Calculated properties

Task: estimate the PBEsol result for polar Pca2₁ ZrO₂ with cation-site fractions of 6.25% Ga and 6.25% Nb (stress-free, one quasi-random Zr28Ga2Nb2O64 cell, lowest unconstrained path found for polarization reversal in 32 formula units) (remark: not checked against measurements).
Answer: polarisation switching barrier 17.4 meV per formula unit

Q: What does r2SCAN+rVV10 give for the reaction O-H* + SnMe4 → O-SnMe3* + CH4 (first ligand exchange) on OH-covered a-InGaZnO₄ with 6.9 OH sites per nm² (1.16 nm² cell) (remark: one patch of a glass that a learned potential made; charges from the smooth valence density)?
A: The q_Bader(reacting H) at the TS is 0.34 e, the q_Bader(reacting Sn) at the TS is 1.66 e and the q_Bader(reacting C) at the TS is -0.52 e.

Task: estimate the rev-vdW-DF2 result for AlH₂(hfac) adsorbed on the Rh(111) surface (hfac: hexafluoroacetylacetonate) (remark: some starts fell apart, so it may be short-lived).
Answer: shortest Al–Rh bond length between adsorbate and surface 2.50 Å, shortest H–Rh bond length between adsorbate and surface 1.69 Å, shortest C–Rh bond length between adsorbate and surface 2.15 Å, shortest O–Rh bond length between adsorbate and surface 2.20 Å, longest Al–H bond in the adsorbed species 2.01 Å and longest Al–O bond in the adsorbed species 1.86 Å

Q: What does r2SCAN give for an As atom occupying a N lattice site in wurtzite GaN in P6₃mc, hexagonal (neutral)?
A: The off-center displacement of As is 0.03 Å.

Q: What does HSE06 on r2SCAN geometries give for an O atom (bonded to 2 In, 1 Ga and 1 Zn; 3.89 Å from the defect) at interstitial H (charge +1; as a hydroxyl; nearest metals Zn at 2.5 Å, Zn at 2.6 Å, In at 2.7 Å, In at 3.0 Å and Zn at 3.3 Å) in a-In–Ga–Zn–O with cation ratio In:Ga:Zn = 5:1:6 (remark: such values missed their lab check; a learned potential made the glass; the sign means little, as η is near 1)?
A: The ¹⁷O quadrupole coupling C_Q (eQV_zz/h) is -3.03 MHz.

Q: What does ωB97X-D3(BJ) give for gaseous SbI3⁻ (doublet, anion of: antimony triiodide)?
A: The Hirshfeld charge q(Sb) is 0.13 e, the least positive Hirshfeld charge at a single I center is -0.46 e, the Hirshfeld charge of the most positive iodine atom is -0.22 e, the Hirshfeld spin density on Sb is 0.78, the lowest integrated spin density on a single I atom (Hirshfeld partitioning) is 0.07 and the highest Hirshfeld-partitioned spin population at a single I center is 0.08.

Q: What does scalar-relativistic LDA give for the Zn + Br system (two neutral atoms in free space) (lowest electronic state found, relative to the separate atoms) (remark: not checked against measurements)?
A: The interatomic potential at 1.2 Å is 41.93 eV, the interatomic potential at 1.3 Å is 26.11 eV, the interatomic potential at 1.4 Å is 15.79 eV, the interatomic potential at 1.5 Å is 9.025 eV, the interatomic potential at 1.6 Å is 4.611 eV and the interatomic potential at 1.8 Å is -0.035 eV.

Task: estimate the r2SCAN+rVV10 result for w-Al₀.₈₃Sc₀.₁₇N:Lu with Lu at 8.33% of cation sites (stress-free, one quasi-random Al36Sc8Lu4N48 cell) (remark: not checked against measurements).
Answer: lattice constant a 3.235 Å and c lattice parameter 5.021 Å

Q: What does LDA give for wurtzite Al0.75Sc0.25N with Zn on 8.33% of the cation sites and Ti on 8.33% of the cation sites (stress-free, one quasi-random Al28Sc12Ti4Zn4N48 cell)?
A: The longitudinal sound velocity v_33^D is 8.23 km/s.

Task: estimate the PBEsol result for HfO₂:Ti (Pca2₁, Ti on 6.25% of cation sites) ((001) film at -2% biaxial strain, one quasi-random Hf30Ti2O64 cell, single domain, axis 1 the long one and 3 along the polarization as counted from fluorite) (remark: not checked against measurements).
Answer: piezoelectric coefficient e33 -0.69 C/m2, piezoelectric coefficient e31 -1.06 C/m2, piezoelectric coefficient e32 -1.55 C/m2, piezoelectric coefficient e15 -0.08 C/m2 and piezoelectric coefficient e24 0.88 C/m2

Task: estimate the RPBE//r2SCAN+rVV10 result for the reaction NH3(g) + H* → NH2* + H2(g) (exchange with a surface group; the molecule's H atom bonds to the surface group's H atom, and the rest of the molecule stays on the surface) at a surface Al atom on otherwise uncovered (101̄0) surface of AlN (1.23 nm² cell) (remark: not checked against measurements; a higher saddle may lie on the way; the barrier may be largely the molecule's release from another site; the saddle covers only a later part of the step; the saddle may be that of another motion).
Answer: activation barrier relative to the adsorbed state 0.95 eV, transition-state energy relative to the separated reactants -0.54 eV, E_b,rev referenced to the adsorbed products 0.03 eV and ΔE‡_overall, largest rise from any state to a subsequent one, desorption step included 0.96 eV

Q: What does BEEF-vdW + harmonic transition-state theory on rescaled rev-vdW-DF2 geometries and vibrations give for hydrogen outdiffusion at the ruthenium (0001) surface (the most weakly bound atom of an adsorbed layer of 10.5 H atoms/nm² (6 per cell), with the others left on the surface, from its most stable site up to 2.15 Å deep to that on the surface, no tunneling) (remark: not checked against measurements; rough, as the saddle is mainly a motion of other atoms; the saddle leads to a state with another adatom moved)?
A: The log₁₀ rate constant (s⁻¹) at 200 °C is 12.8, the log₁₀ rate constant (s⁻¹) at 300 °C is 12.9 and the log₁₀ rate constant (s⁻¹) at 400 °C is 13.0.